First-principles data

Crystal	Symmetry	Case	Theory	Remark	Result
Ta2Rh	No. 140	-	BLYP	-	formation energy -0.3 eV per atom
MnP-type PdGe	-	under biaxial strain of +2% in the (010) plane	optB88-vdW	-	density of electronic states g(E) within roughly 0.2 eV on either side of the Fermi level 0.299 states/eV per atom
CsCl-type TiZn	-	-	r2SCAN	doubtful: it includes the strain energy of another functional's geometry	formation energy -0.2 eV per atom
ScPb2NbO6	No. 25	-	r2SCAN	doubtful	conduction-band effective mass 1.02 m0
Pt2RuNiSi4	Pm	-	PBE	-	average of the 10 shortest interatomic distances from the Ru site 2.650 Å
Sr2HfSnO6	No. 123	5 GPa	PBEsol	-	conduction-band effective mass 0.33 m0
ScSi3	Pm-3m	on the lattice of ScGa3	optB86b-vdW	doubtful	density of electronic states g(E) within roughly 0.2 eV on either side of the Fermi level 0.464 states/eV per atom; average band velocity magnitude at E_F 6.948 10⁵ m/s
BaCuSF	No. 129	-	LDA	-	hole effective mass (harmonic mean over directions) 0.828 m0
LuTaO4	No. 115	-	PBEsol	-	formation energy -3.1 eV per atom
ordered In0.5Ga0.5S0.25Se0.75	No. 156	biaxially strained by +2% in the (0001) plane, cell otherwise fixed	HSE06@PBE	-	computed direct gap E_g,dir 0.975 eV
Ti2TaRu3Ge3	No. 38	-	r2SCAN	doubtful: it includes the strain energy of another functional's geometry	formation energy -0.6 eV per atom
Hf2ZrV2Se10	R3m	-	PBEsol	doubtful: the average over energy may be far from the value at the Fermi level itself, and can even change the other way	density of electronic states g(E) within roughly 0.4 eV on either side of the Fermi level 0.460 states/eV per atom